{"formula": "O vacancy with added N near the interface of amorphous HfO2 on monolayer WSe2", "case": "2.0 Å into the amorphous HfO2 from interface 1", "xc": "TASK", "remark": "one site in one model; a metastable level in HSE06; includes a wider rearrangement of the stack; the same calculation in HSE06 missed its lab check", "Fermi level at the +1/0 charge-state crossover, relative to the monolayer WSe2 VBM [eV]": 0.40}